First-principles data

Q: What does PBEsol give for a free-standing 2D crystal of GeTe (in-plane strain: +1%, biaxial)?
A: The ionization energy is 4.20 eV.

Task: estimate the vdW-DF result for CdZn3S3Se (space group P3m1, #156).
Answer: lowest optical phonon at the zone centre (negative if imaginary) 42.16 cm⁻¹

Task: estimate the PBE result for Sn2PbSi (space group Pmm2, #25) (+1.5% (001) biaxial strain, out-of-plane dimension fixed).
Answer: mean Fermi velocity 5.335 10⁵ m/s, energy relative to the unstrained cell 3.922 meV/atom and mean in-plane stress, positive in tension 1.195 GPa

Q: What does BLYP give for SrBiCuS3 (space group Cmcm, #63)?
A: The hole mass (harmonic mean over directions) is 3.103 m_e.

Task: estimate the PBEsol result for LaBi2AlO6 (space group R3, #146).
Answer: volume 14.2 Å³/atom

Task: estimate the PBEsol result for Ga3Al4P2As5 (space group Cm, #8) (remark: doubtful).
Answer: mean electron mass 0.34 m_e

Q: What does TPSS give for ZrTaNb4N6 (space group P3m1, #156)?
A: The density of states within about 0.4 eV of the Fermi level is 0.242 states/eV per atom.

Q: What does PBEsol give for ZrWTaC3 (space group P3m1, #156)?
A: The volume is 11.2 Å³/atom.

Q: What does PBE+D3(BJ) give for LaAgSeTe (space group R3m, #160) (under an applied pressure of 2 GPa) (remark: doubtful: the cells may differ in a second way, such as a distortion that only some of them made, so their differences needn't come from the stated change)?
A: The density is 7.022 g/cm³, the mean distance to the nearest neighbour is 2.812 Å, the shortest distance from Ag to its first shell of neighbours is 2.753 Å, the longest distance from Ag to its first shell of neighbours is 2.753 Å and the change in volume is -2.527 %.

Task: estimate the PBE result for In5AlN6 (space group R3, #146) (-3.6% (0001) biaxial strain, out-of-plane dimension fixed) (remark: doubtful).
Answer: energy relative to the unstrained cell 42.35 meV/atom

Task: estimate the SevenNet-0 (machine-learned potential) result for α-Ga (+1% (100) biaxial strain) (remark: doubtful: it relaxed to a cell whose proportions differ from the given one's by over 8%).
Answer: energy relative to the unstrained cell 0.357 meV/atom and mean in-plane stress, positive in tension 0.302 GPa

Task: estimate the rev-vdW-DF2 result for HfRe2 (space group P6_3/mmc, #194).
Answer: volume 17.1 Å³/atom

Task: estimate the PBE+D3(BJ) result for ordered W0.5Mo0.5S2 (space group Pm, #6) (+2.4% (001) biaxial strain, out-of-plane dimension fixed).
Answer: density of states within about 0.4 eV of the Fermi level 0.325 states/eV per atom, energy relative to the unstrained cell 14.09 meV/atom and mean in-plane stress, positive in tension 5.057 GPa

Task: estimate the PET-OMat-S (machine-learned potential) result for Pt2Ni2SiGe3 (space group Pm).
Answer: bulk modulus 137 GPa

Task: estimate the rev-vdW-DF2 result for Pb4S2SeTe (space group Pmm2, #25) (under an applied pressure of 4 GPa).
Answer: lattice constant a 4.148 Å, lattice constant b 4.435 Å, lattice constant c 11.50 Å, density 8.635 g/cm³, mean distance to the nearest neighbour 2.808 Å and shortest distance from Te to its first shell of neighbours 3.022 Å

Q: What does MACE-MPA-0 (machine-learned potential) give for AgSbSe2 (space group P3m1, #156)?
A: The volume is 31.4 Å³/atom.

Task: estimate the PBE result for a free-standing 2D crystal of ZrSn2S6 (in-plane strain: +0.5%, biaxial).
Answer: energy relative to the unstrained cell 0.356 meV/atom and mean in-plane stress, positive in tension 0.394 N/m

Q: What does PW91 give for Sn2GeSi2 (space group R3m)?
A: The volume is 27.6 Å³/atom.

Q: What does r2SCAN give for t-ZrO2?
A: The calculated band gap is 4.60 eV.
Measurements on ZrO2 (P42/nmc) find a band gap of 5.8 eV (tetragonal).

Q: What does r2SCAN give for NaZnF3 (space group Pnma, #62) (+3% (001) biaxial strain)?
A: The mean electron mass is 0.50 m_e.

Task: estimate the r2SCAN result for ordered IrIn1.25Ga0.75 (space group P-43m, #215).
Answer: density 10.85 g/cm³, mean distance to the nearest neighbour 2.660 Å, lattice constant a 6.193 Å and mean distance from the Ir site to its 8 nearest neighbours 2.682 Å

Q: What does revPBE+D3(BJ) give for MgHg2SnO5 (space group P3m1)?
A: The density of states within about 0.2 eV of the Fermi level is 0.461 states/eV per atom.

Task: estimate the PET-OMat-S (machine-learned potential) result for ZrSi2N4 (space group R3m) (+3.6% biaxial strain in the (0001) plane).
Answer: energy relative to the unstrained cell 28.69 meV/atom and mean in-plane stress, positive in tension 9.442 GPa

Task: estimate the PBE+D3(BJ) result for alpha-SnO (space group P4/nmm) (-3.6% biaxial strain in the (001) plane, other dimensions held).
Answer: calculated band gap 0.00 eV
In the lab, unstrained SnO (P4/nmm) shows a band gap of 0.7 eV (indirect, approximate).